Calculated properties

DFT-r2SCAN gives calcium metagermanate perovskite (space group No. 62) a rate of change of the top mode's frequency with pressure of 6.9 cm-1/GPa, a −∂ln ν/∂ln V for the topmost phonon mode of 1.72, a minimum mode Grüneisen parameter γ_min (ω ≥ 50 cm-1) of 0.6 and a bulk modulus B of 199 GPa. Experimentally, it has a bulk modulus of 194 GPa (GdFeO3-type perovskite, isothermal, from high-pressure compression). r2SCAN with spin–orbit coupling gives holes in Dy2O2Te (space group I4/mmm) a S (900 K, doping 1e+18 cm⁻³) of 736 uV/K, a S (900 K, doping 1e+19 cm⁻³) of 541 uV/K, a S (900 K, doping 1e+20 cm⁻³) of 343 uV/K and a S (900 K, doping 1e+21 cm⁻³) of 152 uV/K. PBEsol on HSE06 bands gives n-type carriers in rutile tin dioxide a conductivity effective mass m*_a (300 K) of 0.25 m_0 and a c-axis conductivity mass at 300 K of 0.21 m_0. DFT-r2SCAN gives defect chalcopyrite cobalt thiogallate (at a temperature of 300 K) a frequency at which the normalised accumulated lattice thermal conductivity reaches 50% of 54 cm⁻¹ and a frequency at which the normalised accumulated lattice thermal conductivity reaches 90% of 101 cm⁻¹. r2SCAN+U gives monoclinic InVF4 (space group No. 15) (remark: without LO-TO splitting) a maximum zone-center phonon frequency (no LO-TO splitting) of 587 cm⁻¹. HSE06 with spin–orbit coupling predicts that n-type carriers in orthorhombic Ca(HF2)2 (calcium hydrogen difluoride) (space group No. 70) has a S (300 K, doping 1e+18 cm⁻³) of -422 uV/K, a S (300 K, doping 1e+19 cm⁻³) of -229 uV/K and a S (300 K, doping 1e+20 cm⁻³) of -77 uV/K. DFT-r2SCAN predicts that monoclinic NaCaSiO3(OH) (space group No. 4) has a spontaneous polarization P_s of 6.3 μC cm⁻², a switching energy barrier ΔE (upper limit) of 6.5 meV per atom, a potential-well depth of the polar phase (upper limit) of 6.5 meV per atom, an upper limit on the intrinsic ferroelectric switching field E_sw of 21.3 MV/cm and an energy of the nonpolar reference structure relative to the polar phase of 6.5 meV per atom. r2SCAN+rVV10 predicts that orthorhombic SrCaMgP2 (space group No. 36) (at a temperature of 600 K) has an a-axis lattice thermal conductivity of 2.3 W/m-K, a κ_lat (b axis) of 1.3 W/m-K and a lattice part of the thermal conductivity along c of 1.7 W/m-K. DFT-r2SCAN predicts that orthorhombic Ir2Si (space group No. 62) (at a temperature of 600 K) (remark: metallic, and in good metals electrons carry most of the heat; by r2SCAN, their part is 16 W/(m K) at 300 K; the lattice part leaves out scattering by electrons, so may be too high) has a κ_lat of 2.8 W/m-K, a κ_L (isotopically pure) of 2.9 W/m-K, a phonon thermal conductivity κ_ph in grains of size 100 nm of 2.4 W/m-K, a thermal diffusivity due to phonons of 0.95 mm²/s, a C_V per unit volume of 3.01 MJ/(m³ K) and a heat-capacity-weighted anharmonic phonon linewidth as a percentage of frequency of 3.4. r2SCAN+rVV10 and r2SCAN gives orthorhombic BaCaMgSbAs (space group No. 36) (remark: signs depend on the cell's orientation) a piezoelectric charge coefficient d15 of 5.7 pC/N, a piezoelectric charge coefficient d24 of 9.8 pC/N, a piezoelectric charge coefficient d31 of -1.6 pC/N, a piezoelectric charge coefficient d32 of 3.8 pC/N and a piezoelectric charge coefficient d33 of -0.7 pC/N. r2SCAN+rVV10 predicts that rhombohedral Ba8SrSb6 (space group No. 148) (at a temperature of 600 K) has a frequency at which the normalised accumulated lattice thermal conductivity reaches 50% of 23 cm⁻¹ and a frequency at which the normalised accumulated lattice thermal conductivity reaches 90% of 73 cm⁻¹. r2SCAN+rVV10 and r2SCAN predicts that CuAlP2Se6 (space group R3) (remark: signs depend on the cell's orientation) has a piezoelectric charge coefficient d11 of 1.1 pC/N, a piezoelectric charge coefficient d14 of -4.3 pC/N, a piezoelectric charge coefficient d15 of 3.3 pC/N, a piezoelectric charge coefficient d22 of 0.1 pC/N, a piezoelectric charge coefficient d31 of -0.5 pC/N and a piezoelectric charge coefficient d33 of 2.1 pC/N. r2SCAN+rVV10 gives tetragonal LiTl2CuSe4 (space group No. 82) (at a temperature of 300 K) a lattice thermal conductivity along the a axis within a single 100 nm grain of 1.5 W/m-K, a phonon thermal conductivity in the b direction inside one 100 nm grain of 1.5 W/m-K and a phonon thermal conductivity in the c direction inside one 100 nm grain of 1.2 W/m-K. DFT-r2SCAN predicts that 14H-silicon carbide has a frequency of the highest polar LO mode of 978 cm⁻¹. In the lab, SiC (cubic, F-43m) shows a zone-centre LO phonon of 972 cm⁻¹. HSE06 with spin–orbit coupling predicts that electrons in K2PbBe2F8 (space group R-3m) has a S (600 K, doping 1e+18 cm⁻³) of -769 uV/K, a S (600 K, doping 1e+19 cm⁻³) of -570 uV/K, a S (600 K, doping 1e+20 cm⁻³) of -372 uV/K and a S (600 K, doping 1e+21 cm⁻³) of -171 uV/K. r2SCAN with spin–orbit coupling predicts that p-type conduction in tetragonal Nb2Co2GaSb (space group No. 122) (remark: The undoped crystal's own electrons and holes change the coefficient by 10 μV/K or more up to 10¹⁹ per cm³ at 900 K, and the second set's often at heavier doping and lower temperature too. Those values hang on the gap, and on giving electrons and holes the same relaxation time. HSE06 gives these bands a gap of 1.22 eV) has a S (300 K, doping 1e+18 cm⁻³) of 504 uV/K, a S (300 K, doping 1e+19 cm⁻³) of 311 uV/K, a S (300 K, doping 1e+20 cm⁻³) of 147 uV/K and a S (300 K, doping 1e+21 cm⁻³) of 105 uV/K. DFT-r2SCAN predicts that orthorhombic CaTi2O5 (space group No. 55) has a root mean square displacement (RMSD) of O along the crystallographic a axis at 298 K of 0.091 Å, an rms displacement of O along the b axis at 298 K of 0.080 Å and a root-mean-square displacement of oxygen along the c axis at 298 K of 0.073 Å. r2SCAN+rVV10 predicts that hexagonal KPb2(CO3)2F (space group No. 194) has an average frequency weighted by the K partial VDOS of 153 cm⁻¹, an average frequency weighted by the Pb partial VDOS of 73 cm⁻¹, an average frequency weighted by the C partial VDOS of 989 cm⁻¹, an average frequency weighted by the O partial VDOS of 472 cm⁻¹ and an average frequency weighted by the F partial VDOS of 192 cm⁻¹. r2SCAN+rVV10 predicts that tetragonal MnInAlSe4 (space group No. 82) (at a temperature of 600 K) has a median mean free path of heat carriers of 40 nm, a median speed of heat-carrying phonons of 2.0 km/s and a median τ of heat-carrying phonons of 17 ps. r2SCAN with spin–orbit coupling gives p-type conduction in triclinic PtSi3As2 (space group No. 1) (remark: The undoped crystal's own electrons and holes change the coefficient by 10 μV/K or more up to 10¹⁸ per cm³ at 600 K and up to 10¹⁹ at 900 K, and the second set's often at heavier doping and lower temperature too. Those values, of which some even have their sign reversed, hang on the gap, and on giving electrons and holes the same relaxation time. r2SCAN usually makes a gap too narrow. HSE06 gives these bands a gap of 0.76 eV) a S (600 K, doping 1e+18 cm⁻³) of 449 uV/K, a S (600 K, doping 1e+19 cm⁻³) of 417 uV/K, a S (600 K, doping 1e+20 cm⁻³) of 233 uV/K and a S (600 K, doping 1e+21 cm⁻³) of 86 uV/K. DFT-r2SCAN gives Dy3GaO6 (space group Cmc21) a specific heat at constant volume at 298 K of 0.302 J/g·K. r2SCAN+U gives monoclinic Sr2MnSn2O8 (space group No. 12) a root mean square displacement (RMSD) of Sr along the crystallographic a axis at 298 K of 0.075 Å, an rms displacement of Sr along the b axis at 298 K of 0.077 Å, a root-mean-square displacement of strontium along the c axis at 298 K of 0.090 Å, a root mean square displacement (RMSD) of Mn along the crystallographic a axis at 298 K of 0.067 Å, an rms displacement of Mn along the b axis at 298 K of 0.064 Å and a root-mean-square displacement of manganese along the c axis at 298 K of 0.057 Å. r2SCAN+rVV10 gives trigonal Se (space group P3121) (at 600 K) a phonon frequency at 50% of cumulative κ_lat (grain size 100 nm) of 43 cm⁻¹ and a phonon frequency at 90% of cumulative κ_lat (grain size 100 nm) of 121 cm⁻¹. r2SCAN+rVV10 and r2SCAN predicts that tetragonal MgHgCd2Se4 (space group No. 121) has a max. longitudinal piezo coefficient e of 0.29 C m⁻², a longitudinal piezoelectric d constant maximised over direction of 6.6 pC/N, a maximum shear piezoelectric coefficient d of 11.7 pC/N, an absolute value of the hydrostatic piezoelectric modulus d_h of 0.0 pC/N, a longitudinal piezoelectric g constant maximised over direction of 65.7 mV m/N and a maximum thickness-mode electromechanical coupling coefficient k_t² of 1.0 %.